{"formula": "tetragonal Hf₂Si", "sg": "I4/mcm", "case": "vacancy–oxygen defect pair (Vac_Hf–Oᵢ)", "xc": "GGA-PBEsol", "remark": "not checked against measurements", "formation energy relative to the most stable O site in the extreme Hf-rich limit, where a native defect has zero formation energy [eV]": 4.46, "formation energy relative to the most stable O site in the extreme Si-rich limit, where a native defect has zero formation energy [eV]": 2.44, "E_f − E_f,min for O sites at mid-range chemical potentials [eV]": 3.45}